First-principles data

Formula, System, Method, Remark, Result
first transition state in aqueous cleavage of the Si-C bond of Si(OH)3-CH3 (cluster model of a low-k organosilicate) by OH⁻, "6 further explicit waters, etchant at 1 mol/L, associative path; at this point: Si-O forms and H transfer", B3LYP-D4/C-PCM, -, Si-C bond distance (bond to the leaving group) 1.860 Å; imaginary frequency magnitude 203 1/cm; Si-O distance (forming bond) 2.363 Å; angle between the forming bond and the leaving-group bond 85 deg
protonolysis reaction SiClI(CH3)2(g) + HI(g) → SiClI2CH3(g) + CH4(g), -, ωB97X-D3(BJ), -, distance between the Si and C atoms of the reacting bond in the first reactant 1.85 Å; Mayer bond index for the Si-C bond that reacts in the first reactant 1.17; Si Hirshfeld charge (first reactant) 0.34 e; H–I interatomic distance for the bond undergoing reaction in the second reactant 1.61 Å; Mayer bond order (MBO) of the reactive H–I bond in the second reactant 0.99
"transition state (TS) of Nb(CH3)3Cl2 + SiH3N(CH3)2 → Nb(N(CH3)2)(CH3)2Cl2 + SiH3CH3, a gas-phase ligand exchange", on the singlet surface, ωB97X-D3(BJ), -, Si-C distance (forming bond) 2.13 Å; Mayer bond order of the forming Si-C bond 0.61
post-reaction complex for the gas-phase silyl transfer In(CH3)3 + Si2Cl6 → In(SiCl3)(CH3)2 + SiCl3CH3, spin multiplicity 1, ωB97X-D3(BJ), -, silicon–carbon distance for the bond that the reaction forms 1.83 Å; Mayer bond order of the Si–C bond formed in the reaction 1.20
gas-phase TS for protolytic formation of SiHBr(CH3)2 from SiH(CH3)3 and HBr with release of CH4, on the singlet surface, ωB97X-D3(BJ), -, interatomic distance R(Si-C) of the cleaving bond 2.15 Å; bond order (Mayer) of the Si–C bond undergoing cleavage 0.58; interatomic distance R(H-Br) of the cleaving bond 1.96 Å; bond order (Mayer) of the H–Br bond undergoing cleavage 0.36; Si-Br distance (forming bond) 2.99 Å; Mayer bond order of the forming Si-Br bond 0.24
the transition state of the gas-phase reaction Hf(MeCp)2(CH3)2 + SiH(NH2)3 → HfH(MeCp)(CH3)2 + Si(NH2)3(cyclo[C(CH3)CHCHCHCH]), singlet path; second reactant: a molecular model of a hydride on nitride; surface modeled: silicon nitride, ωB97X-D3(BJ), "another of the model's groups binds in the highest saddle, which may lie too low", Si-C distance (forming bond) 2.18 Å; Mayer bond order of the forming Si-C bond 0.62
gas-phase formation of SiCl(CH2CH3)2(CH3) and Zn(C2H5)(CH3) from SiCl(CH2CH3)(CH3)2 and Zn(C2H5)2 via ligand exchange, -, ωB97X-D3(BJ), -, "distance between the newly bonded Si and C atoms in the first product 1.87 Å; Si–C Mayer bond order in the first product (new bond) 1.10; Hirshfeld atomic charge of silicon in product 1 0.38 e; distance between the newly bonded Zn and C atoms in the second product 1.94 Å; Zn-C Mayer BO (bond formed, product 2) 1.01; partial atomic charge of zinc in the second product (Hirshfeld method) 0.48 e"
insertion reaction SiH(CH3)3 + SiHCl → CH3SiH(CH3)SiHClCH3 in the gas phase, -, ωB97X-D3(BJ), -, distance between the Si and C atoms of the reacting bond in the first reactant 1.87 Å; Mayer bond index for the Si-C bond that reacts in the first reactant 1.11; Si Hirshfeld charge (first reactant) 0.36 e
transition state of the gas-phase reaction Ru(EtCp)(dmpd) + SiH(NH2)3 → RuH(EtCp) + Si(NH2)3(CH(C(CH2)(CH3))2), "singlet path; second reactant: a molecular model of a hydride on nitride; surface modeled: silicon nitride; dmpd: 2,4-dimethylpentadienyl", ωB97X-D3(BJ), -, Si-C distance (forming bond) 1.93 Å; Mayer bond order of the forming Si-C bond 0.90
protonolysis reaction SiI2(CH3)2(g) + HI(g) → SiI3CH3(g) + CH4(g), -, ωB97X-D3(BJ), -, distance between the Si and C atoms of the reacting bond in the first reactant 1.85 Å; Mayer bond index for the Si-C bond that reacts in the first reactant 1.18; Si Hirshfeld charge (first reactant) 0.30 e; H–I interatomic distance for the bond undergoing reaction in the second reactant 1.61 Å; Mayer bond order (MBO) of the reactive H–I bond in the second reactant 0.99
"first intermediate in the aqueous cleavage of the Si-C bond of SiF3-CH=CH2 (a cluster model of a low-k film, as made or after a plasma) by OH⁻", "3 further explicit waters, etchant at 1 mol/L, associative path; at this point: adduct", B3LYP-D4/C-PCM, -, Si-C bond distance (bond to the leaving group) 1.872 Å; interatomic distance between Si and O in the new bond 1.689 Å; angle between the newly formed bond and the leaving-group bond 125 deg
the reactant complex of the gas-phase reaction Hf(CH3O)3Cp + SiH(OSiH3)3 → HfH(CH3O)3 + Si(OSiH3)3(cyclo[CHCHCHCHCH]), singlet; second reactant: a molecular model of a hydride; surface modeled: silica, ωB97X-D3(BJ), -, silicon–carbon distance for the bond that the reaction forms 3.80 Å; Mayer bond order of the Si–C bond formed in the reaction 0.00